Simulation summary

With DFT (PBEsol), we obtain for ordered Sr₀.₂Ca₀.₈O in C2/m (under biaxial strain of +1.6% in the (001) plane, other dimensions fixed) a mean biaxial stress (tension positive) of 3.921 GPa. With HSE06 hybrid DFT, we obtain for HfZrMoRh in P4mm (at 9 GPa) (remark: without LO-TO splitting) a highest Γ-point phonon frequency of 234 cm⁻¹.